DFT results

| Formula | System | Functional | Remark | Result |
|---|---|---|---|---|
| β-Si3N4(0001) with 6.0 NH2 and 6.0 NH per nm² | one impact of a neutral 50 eV Ar atom, incident along the normal, aimed at a point 0.1 Å from the highest Si atom, on a line that passes 0.52 Å from H 0.9 Å above the top and 0.98 Å from N at the top, slab at 0 K, depths below the host's highest atom, negative above it | r2SCAN molecular dynamics | one trajectory, not a mean | E_kin,proj(t = 0.8 fs) 50.01 eV; E_kin,proj(t = 5 fs) 49.95 eV; E_kin,proj(t = 9.2 fs) 49.22 eV; E_kin,proj(t = 13.4 fs) 44.71 eV; E_kin,proj(t = 17.9 fs) 34.64 eV; E_kin,proj(t = 23.2 fs) 26.43 eV |
| (2×1) Si(100) dimer surface with OH–dimer–H units, OH consistently on the same side of the row | one impact of a neutral 25 eV Ar atom, normally incident, aim offset 0.1 Å from the highest Si atom, line passing H (2.0 Å above the top) at 0.97 Å and O (1.5 Å above the top) at 0.73 Å, slab 0 K, depth origin at the host's highest atom, increasing downward, negative above | r2SCAN molecular dynamics | the total energy wasn't well conserved; one trajectory, not a mean | E_kin,proj(t = 39.3 fs) 6.36 eV; E_kin,proj(t = 53 fs) 2.25 eV; E_kin,proj(t = 128.1 fs) 0.40 eV; E_kin,proj(t = 209.5 fs) 0.52 eV; E_kin,proj(t = 247.2 fs) 0.62 eV; E_kin,proj(t = 313.6 fs) 0.74 eV |